First-principles data

crystal, symmetry, experimental value, method, result
HfSc₂Mg, "P4/mmm, #123", -, MACE-MPA-0 (machine-learned potential), formation enthalpy -0.04 eV per atom
Ga₂O₃, "P6₃/mmc, #194", "Ga2O3 (β, C2/m): thermal conductivity 21 W/(m K), thermal conductivity 0.2 W/(cm K)", GGA-PBEsol, "softest optical mode frequency at q = 0 (negative if unstable) 91.72 1/cm; lattice thermal conductivity (κxx + κyy + κzz)/3 at 300 K 6.606 W/mK; 300 K lattice thermal conductivity (LTC) transverse to the c axis 6.488 W/mK; lattice thermal conductivity parallel to c (300 K) 6.844 W/mK; isotopically pure lattice thermal conductivity κ_pure at 300 K, averaged over x, y and z 6.637 W/mK"